Relaxed structures from a DFT study of these cases:
- H in place of one N atom in the top plane of the N-terminated ε-TaN(10-11) surface; H sits at the side of the vacancy
- H in place of one N atom 0.8 Å below the N-terminated ε-TaN(10-11) surface; H sits at the side of the vacancy
- H in place of one N atom 2.4 Å below the N-terminated ε-TaN(10-11) surface
- H in place of one N atom 4.8 Å below the N-terminated ε-TaN(10-11) surface

They can include metastable forms, forms that only their symmetry keeps from distorting, and reference structures, such as a clean host or a free molecule. Many lattices were held, and may come from another functional. Learned potentials proposed many of the starting structures, and made any amorphous part.

A slab (1 H, 44 N and 45 Ta atoms), relaxed in rev-vdW-DF2 with the first 33 atoms held:
90
Lattice="9.488 0 0 -3.4012 8.8574 0 0 0 25.2" pbc="T T F"
N 0.359 2.33 5.5
N 5.551 5.282 5.5
N 1.255 8.235 5.5
Ta 6.535 0.306 6.053
Ta 2.239 3.258 6.053
Ta -2.057 6.211 6.053
Ta 0.359 0.523 6.462
N 7.238 2.316 6.462
Ta 5.551 3.475 6.462
N 2.942 5.268 6.462
Ta 1.254 6.428 6.462
N -1.355 8.221 6.462
Ta 3.671 0.74 6.87
Ta -0.625 3.692 6.87
Ta 4.566 6.645 6.87
N 3.864 2.828 7.423
N -0.433 5.78 7.423
N 4.759 8.732 7.423
N 5.551 0.68 7.949
N 1.254 3.633 7.949
N 6.446 6.585 7.949
Ta 7.431 1.608 8.502
Ta 3.134 4.561 8.502
Ta -1.162 7.513 8.502
N 2.942 0.666 8.91
Ta 1.254 1.825 8.91
N -1.355 3.619 8.91
Ta 6.446 4.778 8.91
N 3.837 6.571 8.91
Ta 2.15 7.73 8.91
Ta 4.566 2.043 9.318
Ta 0.27 4.995 9.318
Ta 5.462 7.948 9.318
N -0.429 1.179 9.877
N 4.761 4.13 9.877
N 0.467 7.083 9.88
N 6.446 1.981 10.404
N 2.145 4.931 10.406
N -2.145 7.884 10.404
Ta 4.023 5.864 10.947
Ta 8.329 2.917 10.954
Ta -0.263 8.821 10.951
Ta 6.449 0.179 11.36
N 3.84 1.974 11.369
Ta 2.153 3.128 11.365
N -0.458 4.923 11.377
Ta -2.142 6.08 11.358
N 4.73 7.875 11.36
Ta 0.279 0.395 11.768
Ta 5.465 3.35 11.775
Ta 1.162 6.301 11.781
N 0.468 2.488 12.33
N 5.655 5.438 12.317
N 1.363 8.395 12.326
N 2.163 0.337 12.85
N 7.351 3.295 12.857
N 3.04 6.238 12.853
Ta 4.048 1.273 13.421
Ta -0.26 4.217 13.438
Ta 4.916 7.162 13.396
N 9.041 0.311 13.789
Ta 7.373 1.481 13.802
N 4.744 3.279 13.817
Ta 3.05 4.426 13.814
N 0.432 6.221 13.831
Ta -1.25 7.388 13.821
Ta 1.184 1.678 14.229
Ta 6.358 4.66 14.229
Ta 2.053 7.618 14.228
N 6.515 6.745 14.717
N 5.681 0.857 14.76
N 1.361 3.778 14.775
N 3.076 1.582 15.312
N 3.914 7.513 15.281
N -1.255 4.559 15.354
Ta 5.781 8.523 15.836
Ta 4.967 2.651 15.892
Ta 0.654 5.601 15.915
Ta 8.243 2.685 16.239
Ta 3.896 5.676 16.238
Ta -0.432 8.583 16.207
N 0.499 1.574 16.311
N 5.627 4.631 16.292
N 1.302 7.622 16.263
Ta -2.283 6.07 16.514
Ta 6.395 0.156 16.559
Ta 2.095 3.07 16.566
N 6.565 2.059 17.113
N 2.244 4.989 17.12
H -2.189 7.918 17.173

A slab (1 H, 44 N and 45 Ta atoms), relaxed in rev-vdW-DF2 with the first 33 atoms held:
90
Lattice="9.488 0 0 -3.4012 8.8574 0 0 0 25.2" pbc="T T F"
N 0.359 2.33 5.5
N 5.551 5.282 5.5
N 1.255 8.235 5.5
Ta 6.535 0.306 6.053
Ta 2.239 3.258 6.053
Ta -2.057 6.211 6.053
Ta 0.359 0.523 6.462
N 7.238 2.316 6.462
Ta 5.551 3.475 6.462
N 2.942 5.268 6.462
Ta 1.254 6.428 6.462
N -1.355 8.221 6.462
Ta 3.671 0.74 6.87
Ta -0.625 3.692 6.87
Ta 4.566 6.645 6.87
N 3.864 2.828 7.423
N -0.433 5.78 7.423
N 4.759 8.732 7.423
N 5.551 0.68 7.949
N 1.254 3.633 7.949
N 6.446 6.585 7.949
Ta 7.431 1.608 8.502
Ta 3.134 4.561 8.502
Ta -1.162 7.513 8.502
N 2.942 0.666 8.91
Ta 1.254 1.825 8.91
N -1.355 3.619 8.91
Ta 6.446 4.778 8.91
N 3.837 6.571 8.91
Ta 2.15 7.73 8.91
Ta 4.566 2.043 9.318
Ta 0.27 4.995 9.318
Ta 5.462 7.948 9.318
N -0.43 1.18 9.876
N 4.762 4.13 9.878
N 0.467 7.083 9.88
N 6.446 1.98 10.405
N 2.145 4.931 10.406
N -2.145 7.884 10.403
Ta 4.024 5.863 10.948
Ta -0.262 8.821 10.949
Ta 8.329 2.917 10.954
Ta 6.449 0.177 11.36
N 3.84 1.974 11.369
Ta 2.152 3.127 11.362
N -0.46 4.923 11.377
Ta -2.144 6.08 11.358
N 4.73 7.875 11.361
Ta 0.279 0.396 11.766
Ta 5.465 3.35 11.776
Ta 1.162 6.3 11.781
N 0.468 2.488 12.327
N 5.656 5.437 12.32
N 1.364 8.394 12.328
N 2.165 0.337 12.844
N 7.351 3.289 12.86
N 3.039 6.239 12.854
Ta 4.046 1.272 13.419
Ta -0.262 4.213 13.438
Ta 4.917 7.162 13.4
N 9.046 0.306 13.782
Ta 7.379 1.477 13.81
N 4.74 3.279 13.818
Ta 3.042 4.427 13.814
N 0.431 6.22 13.827
Ta -1.251 7.386 13.815
Ta 1.184 1.675 14.225
Ta 6.359 4.655 14.236
Ta 2.051 7.615 14.234
N 6.512 6.74 14.715
N 5.678 0.853 14.761
N 1.353 3.772 14.772
N 3.074 1.589 15.3
N 3.919 7.506 15.315
N -1.247 4.548 15.362
Ta 5.81 8.506 15.844
Ta 4.957 2.66 15.892
Ta 0.636 5.611 15.911
Ta 8.246 2.663 16.236
Ta 3.854 5.647 16.23
Ta -0.461 8.582 16.184
N 0.527 1.553 16.324
N 5.594 4.652 16.281
N 1.285 7.624 16.268
Ta -2.278 6.107 16.517
Ta 6.378 0.164 16.555
Ta 2.086 3.072 16.556
N 6.555 2.069 17.11
N 2.209 4.982 17.134
H 5.882 7.267 17.375

A slab (1 H, 44 N and 45 Ta atoms), relaxed in rev-vdW-DF2 with the first 33 atoms held:
90
Lattice="9.488 0 0 -3.4012 8.8574 0 0 0 25.2" pbc="T T F"
N 0.359 2.33 5.5
N 5.551 5.282 5.5
N 1.255 8.235 5.5
Ta 6.535 0.306 6.053
Ta 2.239 3.258 6.053
Ta -2.057 6.211 6.053
Ta 0.359 0.523 6.462
N 7.238 2.316 6.462
Ta 5.551 3.475 6.462
N 2.942 5.268 6.462
Ta 1.254 6.428 6.462
N -1.355 8.221 6.462
Ta 3.671 0.74 6.87
Ta -0.625 3.692 6.87
Ta 4.566 6.645 6.87
N 3.864 2.828 7.423
N -0.433 5.78 7.423
N 4.759 8.732 7.423
N 5.551 0.68 7.949
N 1.254 3.633 7.949
N 6.446 6.585 7.949
Ta 7.431 1.608 8.502
Ta 3.134 4.561 8.502
Ta -1.162 7.513 8.502
N 2.942 0.666 8.91
Ta 1.254 1.825 8.91
N -1.355 3.619 8.91
Ta 6.446 4.778 8.91
N 3.837 6.571 8.91
Ta 2.15 7.73 8.91
Ta 4.566 2.043 9.318
Ta 0.27 4.995 9.318
Ta 5.462 7.948 9.318
N -0.428 1.178 9.88
N 4.761 4.132 9.874
N 0.466 7.083 9.877
N 6.449 1.979 10.401
N 2.149 4.933 10.405
N -2.149 7.884 10.407
Ta 8.332 2.916 10.949
Ta 4.03 5.871 10.953
Ta -0.269 8.816 10.952
Ta 6.452 0.178 11.363
N 3.836 1.966 11.36
Ta 2.151 3.128 11.358
N -0.459 4.928 11.367
Ta -2.149 6.079 11.364
N 4.734 7.878 11.375
Ta 0.27 0.395 11.785
Ta 5.467 3.343 11.762
Ta 1.17 6.304 11.776
N 0.469 2.488 12.327
N 5.652 5.438 12.321
N 1.365 8.392 12.322
N 7.358 3.292 12.845
N 2.143 0.332 12.856
N 3.055 6.242 12.851
Ta 4.025 1.257 13.405
Ta -0.262 4.226 13.419
Ta 4.933 7.165 13.44
N 9.032 0.319 13.837
Ta 7.352 1.489 13.814
N 4.743 3.229 13.754
Ta 3.087 4.425 13.798
N 0.436 6.237 13.804
Ta -1.266 7.379 13.822
Ta 1.151 1.708 14.245
Ta 6.345 4.63 14.219
Ta 2.067 7.603 14.233
N 5.657 0.833 14.745
N 1.376 3.808 14.748
N 6.519 6.711 14.803
N 3.038 1.617 15.307
N -1.251 4.595 15.271
N 3.945 7.485 15.356
Ta 4.929 2.641 15.831
Ta 0.679 5.628 15.866
Ta 5.847 8.557 15.92
Ta 3.982 5.586 16.173
Ta -0.436 8.621 16.219
N 0.404 1.723 16.297
Ta 8.14 2.8 16.317
N 1.311 7.614 16.277
Ta 2.097 3.138 16.541
Ta 6.365 0.174 16.552
Ta -2.136 6.011 16.605
N 6.435 2.066 17.115
N 2.301 5.063 17.052
N -2.061 7.924 17.148
H 7.565 4.343 17.595

A slab (1 H, 44 N and 45 Ta atoms), relaxed in rev-vdW-DF2 with the first 33 atoms held:
90
Lattice="9.488 0 0 -3.4012 8.8574 0 0 0 25.2" pbc="T T F"
N 0.359 2.33 5.5
N 5.551 5.282 5.5
N 1.255 8.235 5.5
Ta 6.535 0.306 6.053
Ta 2.239 3.258 6.053
Ta -2.057 6.211 6.053
Ta 0.359 0.523 6.462
N 7.238 2.316 6.462
Ta 5.551 3.475 6.462
N 2.942 5.268 6.462
Ta 1.254 6.428 6.462
N -1.355 8.221 6.462
Ta 3.671 0.74 6.87
Ta -0.625 3.692 6.87
Ta 4.566 6.645 6.87
N 3.864 2.828 7.423
N -0.433 5.78 7.423
N 4.759 8.732 7.423
N 5.551 0.68 7.949
N 1.254 3.633 7.949
N 6.446 6.585 7.949
Ta 7.431 1.608 8.502
Ta 3.134 4.561 8.502
Ta -1.162 7.513 8.502
N 2.942 0.666 8.91
Ta 1.254 1.825 8.91
N -1.355 3.619 8.91
Ta 6.446 4.778 8.91
N 3.837 6.571 8.91
Ta 2.15 7.73 8.91
Ta 4.566 2.043 9.318
Ta 0.27 4.995 9.318
Ta 5.462 7.948 9.318
N -0.428 1.179 9.88
N 4.761 4.132 9.874
N 0.467 7.082 9.879
N 6.448 1.979 10.401
N 2.147 4.932 10.407
N -2.148 7.885 10.406
Ta 8.333 2.918 10.953
Ta 4.028 5.869 10.951
Ta -0.267 8.817 10.95
Ta 6.45 0.175 11.358
N 3.838 1.968 11.363
Ta 2.153 3.131 11.364
N -0.46 4.927 11.374
Ta -2.148 6.08 11.36
N 4.733 7.878 11.369
Ta 0.273 0.397 11.781
Ta 5.466 3.346 11.762
Ta 1.166 6.3 11.782
N 0.47 2.493 12.332
N 5.652 5.44 12.314
N 1.367 8.386 12.321
N 7.356 3.294 12.844
N 2.151 0.334 12.851
N 3.051 6.237 12.857
Ta 4.035 1.252 13.404
Ta -0.267 4.228 13.437
Ta 4.925 7.164 13.43
N 9.035 0.317 13.82
Ta 7.357 1.483 13.801
N 4.743 3.236 13.765
Ta 3.085 4.427 13.805
N 0.431 6.231 13.82
Ta -1.26 7.384 13.819
Ta 1.168 1.707 14.238
Ta 6.345 4.639 14.211
Ta 2.064 7.595 14.239
N 5.666 0.826 14.744
N 1.377 3.815 14.762
N 6.526 6.727 14.782
N 3.057 1.61 15.306
N -1.28 4.593 15.334
N 3.943 7.478 15.341
Ta 4.95 2.644 15.829
Ta 0.687 5.624 15.898
Ta 5.823 8.565 15.896
Ta 8.18 2.734 16.229
Ta -0.443 8.608 16.228
N 0.442 1.701 16.281
Ta 4.05 5.614 16.263
N 1.317 7.613 16.287
Ta 2.122 3.138 16.54
Ta 6.373 0.169 16.551
Ta -2.263 6.044 16.604
N 6.491 2.099 17.082
N 2.331 5.062 17.068
N -2.094 7.945 17.13
H 5.581 5.46 17.548

A slab (1 H, 44 N and 45 Ta atoms), relaxed in rev-vdW-DF2 with the first 33 atoms held:
90
Lattice="9.488 0 0 -3.4012 8.8574 0 0 0 25.2" pbc="T T F"
N 0.359 2.33 5.5
N 5.551 5.282 5.5
N 1.255 8.235 5.5
Ta 6.535 0.306 6.053
Ta 2.239 3.258 6.053
Ta -2.057 6.211 6.053
Ta 0.359 0.523 6.462
N 7.238 2.316 6.462
Ta 5.551 3.475 6.462
N 2.942 5.268 6.462
Ta 1.254 6.428 6.462
N -1.355 8.221 6.462
Ta 3.671 0.74 6.87
Ta -0.625 3.692 6.87
Ta 4.566 6.645 6.87
N 3.864 2.828 7.423
N -0.433 5.78 7.423
N 4.759 8.732 7.423
N 5.551 0.68 7.949
N 1.254 3.633 7.949
N 6.446 6.585 7.949
Ta 7.431 1.608 8.502
Ta 3.134 4.561 8.502
Ta -1.162 7.513 8.502
N 2.942 0.666 8.91
Ta 1.254 1.825 8.91
N -1.355 3.619 8.91
Ta 6.446 4.778 8.91
N 3.837 6.571 8.91
Ta 2.15 7.73 8.91
Ta 4.566 2.043 9.318
Ta 0.27 4.995 9.318
Ta 5.462 7.948 9.318
N -0.428 1.179 9.88
N 4.761 4.132 9.875
N 0.467 7.083 9.879
N 6.448 1.98 10.401
N 2.147 4.933 10.408
N -2.148 7.885 10.407
Ta 8.331 2.916 10.951
Ta 4.027 5.869 10.953
Ta -0.268 8.818 10.951
Ta 6.453 0.177 11.359
N 3.836 1.969 11.364
Ta 2.152 3.13 11.363
N -0.46 4.927 11.371
Ta -2.148 6.079 11.364
N 4.734 7.876 11.37
Ta 0.274 0.395 11.782
Ta 5.466 3.345 11.762
Ta 1.166 6.304 11.78
N 0.469 2.492 12.33
N 5.653 5.436 12.32
N 1.365 8.394 12.322
N 7.355 3.295 12.845
N 2.148 0.335 12.856
N 3.05 6.24 12.856
Ta 4.031 1.259 13.406
Ta -0.272 4.229 13.427
Ta 4.929 7.164 13.427
N 9.039 0.313 13.827
Ta 7.36 1.481 13.799
N 4.741 3.235 13.763
Ta 3.086 4.429 13.816
N 0.43 6.233 13.817
Ta -1.264 7.382 13.822
Ta 1.16 1.709 14.239
Ta 6.343 4.631 14.221
Ta 2.053 7.606 14.231
N 5.67 0.841 14.749
N 1.371 3.809 14.755
N 6.52 6.715 14.799
N 3.051 1.618 15.319
N -1.282 4.587 15.309
N 3.925 7.489 15.322
Ta 4.97 2.621 15.833
Ta 0.663 5.608 15.894
Ta 5.835 8.545 15.906
Ta 8.193 2.748 16.236
Ta 3.984 5.649 16.191
Ta -0.424 8.626 16.22
N 0.438 1.687 16.289
N 1.314 7.602 16.279
Ta 2.085 3.118 16.549
Ta 6.372 0.156 16.563
Ta -2.196 6.066 16.603
N 2.304 5.082 17.049
N 6.523 2.074 17.094
N -2.06 7.947 17.144
H 3.877 3.134 17.334

A slab (1 H, 44 N and 45 Ta atoms), relaxed in rev-vdW-DF2 with the first 33 atoms held:
90
Lattice="9.488 0 0 -3.4012 8.8574 0 0 0 25.2" pbc="T T F"
N 0.359 2.33 5.5
N 5.551 5.282 5.5
N 1.255 8.235 5.5
Ta 6.535 0.306 6.053
Ta 2.239 3.258 6.053
Ta -2.057 6.211 6.053
Ta 0.359 0.523 6.462
N 7.238 2.316 6.462
Ta 5.551 3.475 6.462
N 2.942 5.268 6.462
Ta 1.254 6.428 6.462
N -1.355 8.221 6.462
Ta 3.671 0.74 6.87
Ta -0.625 3.692 6.87
Ta 4.566 6.645 6.87
N 3.864 2.828 7.423
N -0.433 5.78 7.423
N 4.759 8.732 7.423
N 5.551 0.68 7.949
N 1.254 3.633 7.949
N 6.446 6.585 7.949
Ta 7.431 1.608 8.502
Ta 3.134 4.561 8.502
Ta -1.162 7.513 8.502
N 2.942 0.666 8.91
Ta 1.254 1.825 8.91
N -1.355 3.619 8.91
Ta 6.446 4.778 8.91
N 3.837 6.571 8.91
Ta 2.15 7.73 8.91
Ta 4.566 2.043 9.318
Ta 0.27 4.995 9.318
Ta 5.462 7.948 9.318
N -0.425 1.18 9.879
N 4.761 4.129 9.876
N 0.465 7.084 9.875
N 6.449 1.979 10.405
N 2.146 4.934 10.405
N -2.147 7.88 10.411
Ta 4.028 5.865 10.944
Ta 8.335 2.916 10.952
Ta -0.266 8.818 10.956
N 4.736 7.88 11.349
Ta 6.454 0.174 11.355
N 3.839 1.97 11.368
Ta 2.157 3.129 11.36
N -0.463 4.93 11.37
Ta -2.16 6.078 11.379
Ta 0.279 0.395 11.781
Ta 5.467 3.349 11.775
Ta 1.159 6.307 11.775
N 0.478 2.49 12.326
N 5.634 5.425 12.304
N 1.367 8.397 12.317
N 7.365 3.284 12.843
N 3.035 6.25 12.837
N 2.16 0.313 12.865
Ta 4.04 1.265 13.419
Ta -0.254 4.226 13.425
Ta 4.927 7.187 13.394
N 9.053 0.316 13.813
Ta 7.378 1.481 13.813
N 4.759 3.272 13.811
Ta 3.08 4.444 13.8
N 0.408 6.247 13.809
Ta -1.31 7.361 13.865
Ta 1.179 1.691 14.237
Ta 6.42 4.671 14.2
Ta 2.053 7.613 14.222
N 1.395 3.805 14.747
N 5.668 0.845 14.757
H 6.416 6.714 14.764
N 3.064 1.605 15.303
N -1.201 4.541 15.329
N 3.961 7.539 15.275
Ta 4.976 2.664 15.875
Ta 0.71 5.601 15.884
Ta 5.846 8.535 15.905
Ta 8.216 2.696 16.237
N 5.694 4.666 16.229
Ta 3.957 5.696 16.194
Ta -0.448 8.591 16.208
N 0.485 1.693 16.298
N 1.33 7.597 16.272
Ta 6.384 0.141 16.549
Ta 2.126 3.109 16.55
Ta -2.194 6.017 16.599
N 6.537 2.037 17.108
N 2.288 5.012 17.094
N -2.076 7.919 17.141

A slab (1 H, 44 N and 45 Ta atoms), relaxed in rev-vdW-DF2 with the first 33 atoms held:
90
Lattice="9.488 0 0 -3.4012 8.8574 0 0 0 25.2" pbc="T T F"
N 0.359 2.33 5.5
N 5.551 5.282 5.5
N 1.255 8.235 5.5
Ta 6.535 0.306 6.053
Ta 2.239 3.258 6.053
Ta -2.057 6.211 6.053
Ta 0.359 0.523 6.462
N 7.238 2.316 6.462
Ta 5.551 3.475 6.462
N 2.942 5.268 6.462
Ta 1.254 6.428 6.462
N -1.355 8.221 6.462
Ta 3.671 0.74 6.87
Ta -0.625 3.692 6.87
Ta 4.566 6.645 6.87
N 3.864 2.828 7.423
N -0.433 5.78 7.423
N 4.759 8.732 7.423
N 5.551 0.68 7.949
N 1.254 3.633 7.949
N 6.446 6.585 7.949
Ta 7.431 1.608 8.502
Ta 3.134 4.561 8.502
Ta -1.162 7.513 8.502
N 2.942 0.666 8.91
Ta 1.254 1.825 8.91
N -1.355 3.619 8.91
Ta 6.446 4.778 8.91
N 3.837 6.571 8.91
Ta 2.15 7.73 8.91
Ta 4.566 2.043 9.318
Ta 0.27 4.995 9.318
Ta 5.462 7.948 9.318
N -0.425 1.178 9.881
N 4.761 4.13 9.875
N 0.465 7.086 9.875
N 6.45 1.978 10.404
N 2.146 4.937 10.405
N -2.148 7.882 10.411
Ta 4.027 5.867 10.944
Ta 8.335 2.915 10.951
Ta -0.266 8.819 10.954
Ta 6.461 0.173 11.357
N 3.838 1.972 11.364
Ta 2.155 3.131 11.361
N -0.463 4.931 11.368
Ta -2.158 6.081 11.382
N 4.742 7.874 11.363
Ta 0.281 0.39 11.788
Ta 5.467 3.349 11.772
Ta 1.16 6.312 11.773
N 0.475 2.487 12.327
N 5.627 5.421 12.293
N 1.368 8.404 12.312
N 7.365 3.282 12.839
N 3.04 6.259 12.84
N 2.162 0.316 12.869
Ta 4.035 1.274 13.413
Ta -0.259 4.234 13.42
Ta 4.941 7.163 13.413
N 9.074 0.285 13.848
Ta 7.386 1.48 13.813
N 4.751 3.28 13.805
Ta 3.07 4.449 13.792
N 0.404 6.259 13.804
Ta -1.314 7.366 13.858
Ta 1.175 1.702 14.239
Ta 6.402 4.685 14.181
Ta 2.052 7.626 14.215
N 5.664 0.861 14.744
N 1.386 3.822 14.744
N 3.055 1.619 15.298
N -1.222 4.594 15.302
N 3.944 7.568 15.252
Ta 4.955 2.679 15.862
Ta 0.705 5.619 15.88
Ta 5.806 8.57 15.95
Ta 8.189 2.736 16.229
N 5.704 4.644 16.217
Ta 3.98 5.72 16.209
Ta -0.436 8.609 16.197
N 0.458 1.719 16.294
N 1.335 7.607 16.268
Ta 6.371 0.166 16.542
Ta 2.121 3.135 16.549
Ta -2.221 6.067 16.547
H 5.36 6.895 17.017
N 6.515 2.062 17.102
N 2.298 5.034 17.088
N -2.051 7.97 17.13

A slab (1 H, 44 N and 45 Ta atoms), relaxed in rev-vdW-DF2 with the first 33 atoms held:
90
Lattice="9.488 0 0 -3.4012 8.8574 0 0 0 25.2" pbc="T T F"
N 0.359 2.33 5.5
N 5.551 5.282 5.5
N 1.255 8.235 5.5
Ta 6.535 0.306 6.053
Ta 2.239 3.258 6.053
Ta -2.057 6.211 6.053
Ta 0.359 0.523 6.462
N 7.238 2.316 6.462
Ta 5.551 3.475 6.462
N 2.942 5.268 6.462
Ta 1.254 6.428 6.462
N -1.355 8.221 6.462
Ta 3.671 0.74 6.87
Ta -0.625 3.692 6.87
Ta 4.566 6.645 6.87
N 3.864 2.828 7.423
N -0.433 5.78 7.423
N 4.759 8.732 7.423
N 5.551 0.68 7.949
N 1.254 3.633 7.949
N 6.446 6.585 7.949
Ta 7.431 1.608 8.502
Ta 3.134 4.561 8.502
Ta -1.162 7.513 8.502
N 2.942 0.666 8.91
Ta 1.254 1.825 8.91
N -1.355 3.619 8.91
Ta 6.446 4.778 8.91
N 3.837 6.571 8.91
Ta 2.15 7.73 8.91
Ta 4.566 2.043 9.318
Ta 0.27 4.995 9.318
Ta 5.462 7.948 9.318
N -0.442 1.167 9.856
N 4.765 4.133 9.875
N 0.472 7.086 9.88
N 6.444 1.986 10.401
N 2.153 4.905 10.416
N -2.134 7.889 10.391
Ta 8.344 2.94 10.93
Ta -0.259 8.83 10.95
Ta 4.032 5.863 10.952
Ta 6.467 0.187 11.357
N 3.812 2.001 11.364
Ta 2.074 3.106 11.411
N -0.446 4.937 11.367
Ta -2.13 6.093 11.356
N 4.736 7.872 11.358
Ta 0.316 0.393 11.763
Ta 5.468 3.36 11.774
Ta 1.181 6.307 11.778
N 5.671 5.452 12.318
N 1.378 8.412 12.313
H 0.381 2.471 12.381
N 7.383 3.319 12.826
N 2.18 0.349 12.851
N 3.06 6.251 12.852
Ta 4.05 1.29 13.413
Ta -0.244 4.262 13.429
Ta 4.944 7.189 13.412
N 9.095 0.334 13.791
Ta 7.414 1.508 13.783
N 4.751 3.291 13.81
Ta 3.05 4.434 13.809
N 0.472 6.251 13.821
Ta -1.209 7.399 13.81
Ta 1.209 1.712 14.231
Ta 6.371 4.667 14.222
Ta 2.08 7.632 14.221
N 5.701 0.87 14.74
N 6.571 6.76 14.75
N 1.37 3.816 14.794
N 3.082 1.616 15.305
N -1.235 4.58 15.321
N 3.96 7.529 15.285
Ta 4.979 2.668 15.886
Ta 0.683 5.623 15.906
Ta 5.871 8.578 15.882
Ta 8.225 2.715 16.206
Ta 3.904 5.685 16.226
Ta -0.389 8.628 16.23
N 0.488 1.688 16.315
N 5.639 4.66 16.279
N 1.364 7.615 16.287
Ta 6.412 0.165 16.538
Ta -2.199 6.067 16.549
Ta 2.11 3.11 16.561
N 6.57 2.068 17.099
N 2.251 5.013 17.13
N -2.054 7.964 17.115

A slab (1 H, 44 N and 45 Ta atoms), relaxed in rev-vdW-DF2 with the first 33 atoms held:
90
Lattice="9.488 0 0 -3.4012 8.8574 0 0 0 25.2" pbc="T T F"
N 0.359 2.33 5.5
N 5.551 5.282 5.5
N 1.255 8.235 5.5
Ta 6.535 0.306 6.053
Ta 2.239 3.258 6.053
Ta -2.057 6.211 6.053
Ta 0.359 0.523 6.462
N 7.238 2.316 6.462
Ta 5.551 3.475 6.462
N 2.942 5.268 6.462
Ta 1.254 6.428 6.462
N -1.355 8.221 6.462
Ta 3.671 0.74 6.87
Ta -0.625 3.692 6.87
Ta 4.566 6.645 6.87
N 3.864 2.828 7.423
N -0.433 5.78 7.423
N 4.759 8.732 7.423
N 5.551 0.68 7.949
N 1.254 3.633 7.949
N 6.446 6.585 7.949
Ta 7.431 1.608 8.502
Ta 3.134 4.561 8.502
Ta -1.162 7.513 8.502
N 2.942 0.666 8.91
Ta 1.254 1.825 8.91
N -1.355 3.619 8.91
Ta 6.446 4.778 8.91
N 3.837 6.571 8.91
Ta 2.15 7.73 8.91
Ta 4.566 2.043 9.318
Ta 0.27 4.995 9.318
Ta 5.462 7.948 9.318
N 9.04 1.162 9.849
N 4.765 4.135 9.875
N 0.47 7.086 9.88
N 6.444 1.992 10.402
N 2.155 4.9 10.421
N -2.139 7.891 10.396
Ta 8.351 2.917 10.939
Ta -0.265 8.835 10.947
Ta 4.032 5.868 10.952
Ta 6.461 0.189 11.354
N 3.804 2.012 11.36
Ta 2.068 3.108 11.413
N -0.429 4.915 11.372
Ta -2.123 6.089 11.356
N 4.737 7.878 11.362
Ta 0.291 0.415 11.757
Ta 5.467 3.366 11.772
Ta 1.182 6.313 11.775
N 5.672 5.459 12.316
N 1.37 8.419 12.313
N 2.159 0.383 12.837
N 7.375 3.329 12.819
N 3.059 6.261 12.853
Ta 4.045 1.298 13.41
Ta -0.233 4.285 13.421
Ta 4.941 7.192 13.415
N 9.088 0.335 13.794
Ta 7.387 1.498 13.768
N 4.753 3.296 13.808
Ta 3.056 4.443 13.804
N 0.461 6.261 13.817
Ta -1.221 7.415 13.802
Ta 1.222 1.725 14.226
Ta 6.369 4.675 14.221
Ta 2.072 7.639 14.221
H -0.551 2.563 14.317
N 5.688 0.872 14.742
N 6.567 6.769 14.748
N 1.377 3.836 14.797
N 3.068 1.625 15.297
N -1.241 4.592 15.313
N 3.951 7.535 15.286
Ta 4.961 2.671 15.889
Ta 0.677 5.631 15.91
Ta 5.858 8.583 15.887
Ta 3.91 5.691 16.226
Ta -0.395 8.638 16.227
N 0.471 1.7 16.318
Ta 8.194 2.734 16.256
N 5.643 4.655 16.279
N 1.353 7.617 16.289
Ta 6.397 0.165 16.543
Ta 2.102 3.118 16.57
Ta -2.202 6.071 16.55
N 6.549 2.075 17.118
N 2.252 5.024 17.124
N -2.059 7.974 17.111
